compound & space group & system & theory & remark & result \\
\hline
K3SbO4 & P-43n & -4.5% biaxial strain in the (001) plane & r2SCAN meta-GGA & - & strain-induced change in total energy 23.69 meV per atom; average in-plane stress (tensile positive) -4.239 GPa \\
orthorhombic SrAg2SnS4 & #23 & -2.4% [010] uniaxial strain & r2SCAN meta-GGA & - & strain-induced change in total energy 1.274 meV per atom; σ (uniaxial, tension positive) -0.685 GPa \\
tetragonal MgIn2 & #139 & +1.5% [110] uniaxial strain & MACE-MPA-0 (machine-learned potential) & - & strain-induced change in total energy 0.374 meV per atom; σ (uniaxial, tension positive) 0.320 GPa \\
MgV2O2F8 & C2/m & -1% biaxial strain in the (001) plane & rev-vdW-DF2 & - & strain-induced change in total energy 1.051 meV per atom; average in-plane stress (tensile positive) -0.804 GPa \\
rhombohedral LiCo2IO6 & #146 & -0.75% equibiaxial strain in (10-10) & r2SCAN meta-GGA & - & strain-induced change in total energy 1.062 meV per atom; average in-plane stress (tensile positive) -1.891 GPa \\
ZnO2 & Pa-3 & +1.5% uniaxial strain along [111] & PET-MAD-S 1.6+D3(BJ) (machine-learned potential) & - & strain-induced change in total energy 1.174 meV per atom; σ (uniaxial, tension positive) 2.720 GPa \\
tetragonal ordered CdGe0.5Si0.5N2 & #121 & ε_biax = +3% in the (001) plane, all other strains zero & GGA-PBEsol & - & strain-induced change in total energy 23.35 meV per atom; average in-plane stress (tensile positive) 10.01 GPa \\
hexagonal W2Ir3Co3 & #187 & +1.5% equibiaxial strain in (11-20) & PET-OMat-S (machine-learned potential) & - & strain-induced change in total energy 10.72 meV per atom; average in-plane stress (tensile positive) 8.403 GPa \\
tetragonal SbGaO2Se & #99 & -1.5% equibiaxial strain in (001) & PBEsol+D3(BJ) & - & strain-induced change in total energy 5.637 meV per atom; average in-plane stress (tensile positive) -3.760 GPa \\
orthorhombic Ni2Cu3 & #71 & ε_biax = +2% in the (100) plane, all other strains zero & MEAM (force field) & - & strain-induced change in total energy 9.916 meV per atom; average in-plane stress (tensile positive) 6.584 GPa \\
monoclinic BaAl2ZrO6 & #14 & -2.4% equibiaxial strain in (001) & rigid-ion Morse (force field) & - & strain-induced change in total energy 8.120 meV per atom; average in-plane stress (tensile positive) -4.113 GPa \\
tetragonal Ba2YFe3O8 & #123 & -2.25% equibiaxial strain in (100) & r2SCAN meta-GGA & doubtful & strain-induced change in total energy 7.836 meV per atom \\